First-principles data

With LDA (VWN), we obtain for cubic Laves phase ZrMn2 a density of states within about 0.2 eV of the Fermi level of 1.251 states/eV per atom, a spin polarisation near the Fermi level of 31.77 % and a largest spin moment on one atom of 0.691 μB.
With PBEsol+SOC, we obtain for ordered Sn0.5Ge0.2Si0.3 (#160) (+1.5% uniaxial strain along [0001]) a density of states within about 0.2 eV of the Fermi level of 0.118 states/eV per atom.